DFT results

Q: What does r²SCAN give for HfTa5C4 (C2/m)?
A: The average partial charge on hafnium by Bader partitioning is 1.98 e, the average partial charge on tantalum by Bader partitioning is 1.24 e and the average partial charge on carbon by Bader partitioning is -2.05 e.

Task: estimate the r²SCAN result for AgPtMgSc (F-43m, #216).
Answer: average partial charge on scandium by Bader partitioning 1.64 e, average partial charge on magnesium by Bader partitioning 1.58 e, average partial charge on platinum by Bader partitioning -2.21 e and average partial charge on silver by Bader partitioning -1.01 e

Q: What does r²SCAN give for RuSnSr4O8 (P4/mmm, #123)?
A: The average partial charge on strontium by Bader partitioning is 1.60 e, the average partial charge on tin by Bader partitioning is 2.59 e, the average partial charge on ruthenium by Bader partitioning is 1.81 e and the average partial charge on oxygen by Bader partitioning is -1.35 e.

Q: What does r²SCAN give for Ca3Ag9Ga2 (Immm)?
A: The average partial charge on calcium by Bader partitioning is 1.44 e, the average partial charge on silver by Bader partitioning is -0.47 e and the average partial charge on gallium by Bader partitioning is -0.02 e.

Q: What does r²SCAN give for Sc4MgZn5 (P4/mmm)?
A: The average partial charge on scandium by Bader partitioning is 1.44 e, the average partial charge on magnesium by Bader partitioning is 1.53 e and the average partial charge on zinc by Bader partitioning is -1.46 e.

Q: What does r²SCAN give for V17Zr2 (R-3m, #166)?
A: The average partial charge on zirconium by Bader partitioning is 1.40 e and the average partial charge on vanadium by Bader partitioning is -0.16 e.

Task: estimate the r2SCAN+rVV10 result for Y6AuSb2 (P-62m).
Answer: average partial charge on yttrium by Bader partitioning 1.28 e, average partial charge on gold by Bader partitioning -3.18 e and average partial charge on antimony by Bader partitioning -2.26 e

Task: estimate the r²SCAN result for AgGa2VO6 (C2/c).
Answer: average partial charge on silver by Bader partitioning 0.72 e, average partial charge on gallium by Bader partitioning 2.00 e, average partial charge on vanadium by Bader partitioning 2.29 e and average partial charge on oxygen by Bader partitioning -1.17 e

Q: What does r²SCAN give for SnAl4Au3La2 (P-4m2, #115)?
A: The average partial charge on lanthanum by Bader partitioning is 1.53 e, the average partial charge on gold by Bader partitioning is -2.64 e, the average partial charge on aluminum by Bader partitioning is 1.48 e and the average partial charge on tin by Bader partitioning is -1.07 e.

Task: estimate the r2SCAN+U result for PuKRbCl6 (Cc, #9).
Answer: average partial charge on rubidium by Bader partitioning 0.89 e, average partial charge on potassium by Bader partitioning 0.90 e, average partial charge on plutonium by Bader partitioning 2.28 e and average partial charge on chlorine by Bader partitioning -0.68 e

Q: What does r²SCAN give for Mg8NiRh2 (C2/m)?
A: The average partial charge on magnesium by Bader partitioning is 1.44 e, the average partial charge on nickel by Bader partitioning is -3.46 e and the average partial charge on rhodium by Bader partitioning is -4.01 e.

Q: What does r²SCAN give for Ba2PdZn2 (C2/m)?
A: The average partial charge on barium by Bader partitioning is 1.13 e, the average partial charge on palladium by Bader partitioning is -1.13 e and the average partial charge on zinc by Bader partitioning is -0.56 e.

Q: What does r²SCAN give for IrRuCa2O6 (C2/m, #12)?
A: The average partial charge on calcium by Bader partitioning is 1.59 e, the average partial charge on ruthenium by Bader partitioning is 1.79 e, the average partial charge on iridium by Bader partitioning is 1.72 e and the average partial charge on oxygen by Bader partitioning is -1.11 e.

Task: estimate the r2SCAN+rVV10 result for Ba5AcS6 (C2/m).
Answer: average partial charge on barium by Bader partitioning 1.40 e, average partial charge on actinium by Bader partitioning 1.99 e and average partial charge on sulfur by Bader partitioning -1.50 e

Q: What does r²SCAN give for Co8Mn4Sm (I4/mmm, #139)?
A: The average partial charge on samarium by Bader partitioning is 1.51 e, the average partial charge on manganese by Bader partitioning is 0.19 e and the average partial charge on cobalt by Bader partitioning is -0.29 e.

Task: estimate the r²SCAN result for Mo4Sc (I4/m, #87).
Answer: average partial charge on scandium by Bader partitioning 1.36 e and average partial charge on molybdenum by Bader partitioning -0.34 e